First-principles data

## KBiCuCl6 (C2, No. 5)
HSE results
sizes of the largest moments within atomic spheres (Cu): 0.68 μB

## TlMnScF6 (P312)
HSE results
sizes of the largest moments within atomic spheres (Mn): 4.29 μB